Computed values

[r2SCAN] Zr2TiNb3N6 in P3m1, B substituting for N (site 3 of 6), 1 in 24: a = 3.047 Å, unit-cell edge length c = 16.40 Å, average distance from the dopant site to its 6 nearest neighbors = 2.252 Å, relative change in mean atomic volume = 0.703 %